Computed values

At the PET-MAD-S 1.6 (machine-learned potential) level, Ta<sub>2</sub>NbIr (Fm-3m) shows an atomic volume of 17 Å^3/atom.
At the DFT-PBEsol level, BaRh6Si4 (P-6m2) (remark: without LO-TO splitting) shows a highest-frequency Γ mode without LO–TO splitting of 373 cm^-1.